HSE06@PBE predicts that GaBN₂ (P3m1) (+1.6% biaxial strain in the (0001) plane) has a theoretical band gap of 4.50 eV.

SevenNet-l3i5 (machine-learned potential) gives ordered Zr₀.₅Ti₀.₅Si (Pmc2₁) (+1.2% biaxial strain in the (001) plane) an energy relative to the unstrained cell of 3.370 meV/atom and a mean in-plane stress, positive in tension of 2.665 GPa.

GFN1-xTB (tight binding) predicts that W2Mo2Se7Te (P3m1) has a bulk modulus of 54 GPa.

DFT (PBEsol) gives a 2D sheet of GaSe (-0.8% biaxial strain in its plane) an electron affinity of 3.63 eV.